clean TiN(100) surface after addition of 22.4 H/nm², recoil ejection of NH3 from the surface, recoil group: whole NH₃, direction: outward normal, surface attachment: 1 N-Ti bond, depth of group's N below highest atom: 0.64 Å, cell: 0.71 nm², temperature: 0 K by r2SCAN molecular dynamics (remark: not checked against measurements; may be off, as the trajectory didn't conserve energy well) → kinetic energy left in the outward centre-of-mass motion of NH₃ once free of the surface, estimated for a recoil of 1.163 eV 0.01 eV